Calculated properties

Cu2GaBS4 [I-4], +4.5% uniaxial strain along [100]
functional: r2SCAN+SOC
calculated band gap: 2.05 eV

Lu2ZnTiO6 [R-3]
functional: HSE
calculated band gap: 4.94 eV

BeZn3Se2Te2 [Pmm2]
functional: HSE
calculated band gap: 2.27 eV

ordered ZnGa1.5Al0.5O4 [R-3m], (0001) biaxial strain, ε = -1.5%
functional: HSE
calculated band gap: 4.85 eV

MoTi3CN [Amm2]
functional: HISS
calculated band gap: 0.00 eV

Fr2AsOClF4 [I4mm]
functional: GGA-PBEsol
calculated band gap: 2.59 eV

HgZnTe2 [P-4m2], +3% biaxial strain in the (001) plane, other dimensions held
functional: GW (G₀W₀@r2SCAN)
calculated band gap: 0.59 eV

Mg2GaSi [Amm2], -1.5% uniaxial strain parallel to [100]
functional: LDA
calculated band gap: 0.00 eV

BaMoSe4 [I41/a]
functional: evGW@r2SCAN
calculated band gap: 1.98 eV

Ba3ZrTi2O9 [P-3m1]
functional: HSE12s
calculated band gap: 3.94 eV

ScPtCu [I4mm]
functional: SCAN
calculated band gap: 0.00 eV

ordered PbS0.25Se0.5Te0.25 [P2/m], (001) biaxial strain, ε = +0.8%
functional: r²SCAN
calculated band gap: 0.47 eV

InGaAsSb [P4mm], +0.75% biaxial strain in the (001) plane
functional: r²SCAN
calculated band gap: 0.00 eV

Au2CuSbSe4 [I-42m], pressurized to 1.5 GPa
functional: HSE
calculated band gap: 0.00 eV

TlTaF6 [Fm-3m]
functional: HSE
calculated band gap: 6.24 eV

Sr2AgZn [Fm-3m]
functional: HSEsol
calculated band gap: 0.00 eV